Calculated properties

Compound  Symmetry  Theory  Raman shift Δν̃ of the most intense peak [cm⁻¹]  Strongest Raman peak area as % of total spectral area  Absolute Raman scattering efficiency of the strongest line [×10⁻⁹ per cm per sr]  Total Raman scattering efficiency [×10⁻⁹ per cm per sr]  Tr(ε∞)/3
Ga2TeSeS  Cc  r2SCAN+rVV10 and r2SCAN  161  34  2400  7000  6.92